solid AlF3 (R-3c), etch reaction AlF3(s) + 3 H2O(g) → Al(OH)3(g) + 3 HF(g) | r2SCAN+rVV10 | overall ΔE per removed atom: 4.88 eV